Simulation summary

F-terminated rutile TiO₂(110) with terminal and bridging fluorine densities of 5.2 and 5.2 nm⁻², respectively, etch step *TiF + HCl(g) → *TiF-Cl + H (on 1 O) (HCl splitting its H-Cl bond), 1.15 nm² cell by r2SCAN+rVV10 (remark: sensitive to the slab's thickness; the surface is metastable, as it has a lower form) -> r(Ti-Cl) at the TS, bond formed 2.57 Å, r(Cl-H) at the TS, bond broken 1.46 Å, lower bound on the barrier's imaginary frequency along the reaction coordinate at the transition state 545 cm-1